First-principles data

hybrid DFT (HSE06) run on ZB InAs, B_As defect, net charge -2 e finished: distance from B to In (the 4 nearest In) = 2.27 Å, stretching force constant between B and In (the 4 nearest In) = 6.9 eV/Å²